DFT results

Compound & Space group & Case & Theory & Conduction-band effective mass [mₑ] \\
\hline
Li$_{2}$AgAuP$_{4}$ & No. 1 & 1 + 1 superlattice & N12 & 0.45 \\
ordered Ag$_{2}$SiTe$_{0.5}$S$_{0.5}$Se$_{2}$ & No. 8 & 1 + 1 superlattice & LDA & 0.13 \\